{"formula": "BrCa3I2P", "sg": "Pm, monoclinic", "xc": "DFT-LDA", "directionally averaged hole effective mass (harmonic mean) [mₑ]": 1.255}
{"formula": "cadmium magnesium zinc telluride (CdMgZnTe3)", "sg": "Cc, monoclinic", "xc": "DD-PBE0", "calculated electronic band gap [eV]": 2.28}
{"formula": "ordered In0.5Ga0.5As0.75Sb0.25", "sg": "P3m1, trigonal", "case": "uniaxial strain ε = +1.6% along [1-100]", "xc": "SG4", "remark": "without LO-TO splitting", "maximum zone-center phonon frequency (no LO-TO splitting) [1/cm]": 246}
{"formula": "rubidium zinc phosphide (RbZnP)", "sg": "P6_3/mmc, hexagonal", "xc": "r²SCAN", "ρ [g cm⁻³]": 3.856, "average nearest-neighbor distance [angstrom]": 2.769, "lattice constant a [angstrom]": 4.081, "cell length c [angstrom]": 10.86, "average distance from the Rb site to its 12 nearest neighbors [angstrom]": 3.595}
{"formula": "TaTi2C", "sg": "P63/mmc", "xc": "MACE-MPA-0 (machine-learned potential)", "formation energy from the elements [eV per atom]": -0.47}
{"formula": "NaSbO2", "sg": "C2/c", "xc": "GGA-PBEsol", "remark": "doubtful: it relaxed to a cell whose proportions differ from the given one's by over 8%", "electron effective mass [mₑ]": 0.40}
{"formula": "PdAu", "sg": "Cm", "xc": "r²SCAN", "average volume per atom [Å³/atom]": 16.2}
{"formula": "MgZr2Rh", "sg": "P4mm", "case": "at 3 GPa", "xc": "HISS", "average volume per atom [Å³/atom]": 19.0}
{"formula": "calcium aluminum gallium oxide (Ca2AlGaO5)", "sg": "Cm, monoclinic", "xc": "GGA-PBEsol", "incompressibility [GPa]": 136}
{"formula": "Mg5SSe4", "sg": "Immm", "case": "+2.4% uniaxial strain along [010]", "xc": "HSE", "calculated lowest direct band-gap energy E_dir [eV]": 2.802}
{"formula": "Sr2Sc2InGa", "sg": "Imma", "xc": "PET-MAD-S 1.6 (machine-learned potential)", "S-wave velocity of the polycrystalline material [km s⁻¹]": 2.312, "θ_D^el [K]": 246.0}
{"formula": "LaAuCuGa", "sg": "R3m", "xc": "HSE12s+SOC", "calculated electronic band gap [eV]": 0.00}
{"formula": "As2Ba3H3SbZn3", "sg": "R3, rhombohedral", "xc": "GGA-PBEsol", "incompressibility [GPa]": 50}
{"formula": "Ti6Ga2P", "sg": "P-62m", "xc": "GGA-PBEsol", "formation energy from the elements [eV per atom]": -0.71}
{"formula": "SiSe2", "sg": "I-42d", "case": "at 6 GPa", "xc": "HSE", "calculated lowest direct band-gap energy E_dir [eV]": 2.494}
{"formula": "intermetallic MgLu3Y2", "sg": "P4/mmm, tetragonal", "xc": "HSE", "incompressibility [GPa]": 41}
{"formula": "HfMoS3Te", "sg": "P3m1, trigonal", "case": "at 4 gigapascals", "xc": "r2SCAN+D3(BJ)", "lattice constant a [angstrom]": 3.312, "cell length c [angstrom]": 12.46, "ρ [g cm⁻³]": 6.990, "average nearest-neighbor distance [angstrom]": 2.515}
{"formula": "Al5Ga3O12", "sg": "P1", "xc": "PET-MAD-S 1.6 (machine-learned potential)", "average volume per atom [Å³/atom]": 8.7}
{"formula": "intermetallic LiTiPtIn", "sg": "F-43m, cubic", "xc": "GGA-PBEsol", "remark": "doubtful: two programs disagree under PBEsol", "electron effective mass [mₑ]": 0.87}
{"formula": "ordered Ga0.4Al0.6Bi", "sg": "I-4m2, tetragonal", "xc": "GGA-PBEsol", "C44 [GPa]": 27.13, "ν_H": 0.286, "polycrystalline P-wave velocity [km s⁻¹]": 3.279, "S-wave velocity of the polycrystalline material [km s⁻¹]": 1.794, "θ_D^el [K]": 187.7}
{"formula": "intermetallic Ir2Cu2Pd", "sg": "R-3m, rhombohedral", "xc": "PET-OMat-S (machine-learned potential)", "average volume per atom [Å³/atom]": 13.8}
{"formula": "arsenopyrite-type AsFeTe", "case": "uniaxial strain ε = -3% along [010]", "xc": "N12", "average volume per atom [Å³/atom]": 16.5}
{"formula": "LaScAg2F8", "sg": "I4/mmm", "xc": "GGA-PBEsol", "incompressibility [GPa]": 86}
{"formula": "ordered In0.2Ga0.4Al0.4P0.6Sb0.4", "sg": "Cm, monoclinic", "xc": "r²SCAN", "formation energy from the elements [eV per atom]": -0.39}
{"formula": "copper nickel tin antimonide (Cu4Ni2Sn3Sb3)", "sg": "R32, rhombohedral", "xc": "HISS+SOC", "average volume per atom [Å³/atom]": 18.0}
{"formula": "lead cadmium tin sulfide (PbCdSn2S4)", "sg": "P2/m, monoclinic", "xc": "r²SCAN", "remark": "without LO-TO splitting", "maximum zone-center phonon frequency (no LO-TO splitting) [1/cm]": 248}
{"formula": "GeMoSi", "sg": "P3_212, trigonal", "xc": "MACE-MPA-0 (machine-learned potential)", "average volume per atom [Å³/atom]": 14.4}
{"formula": "Sn3S2Se4", "sg": "P-3m1", "case": "+1.5% biaxial strain in the (0001) plane", "xc": "r2SCAN+rVV10", "strain energy [meV/atom]": 4.751, "mean in-plane normal stress in the tension-positive convention [GPa]": 1.962}
{"formula": "intermetallic Sc3ZrCu2", "sg": "P4/mmm, tetragonal", "case": "(001) biaxial strain, ε = +1.2%", "xc": "r²SCAN", "remark": "without LO-TO splitting", "maximum zone-center phonon frequency (no LO-TO splitting) [1/cm]": 221}
{"formula": "MnAl2", "sg": "P4/mmm", "xc": "PET-OMat-S (machine-learned potential)", "highest phonon frequency at q = 0 for the cell used in the calculation [1/cm]": 400.6}
{"formula": "INaO6Sr2", "sg": "Fm-3m, cubic", "xc": "r²SCAN", "average volume per atom [Å³/atom]": 13.3}
{"formula": "PdAu2Zn2", "sg": "R-3m", "xc": "HSE", "lowest Γ-point phonon frequency excluding acoustic modes (imaginary reported as negative) [1/cm]": 91.39}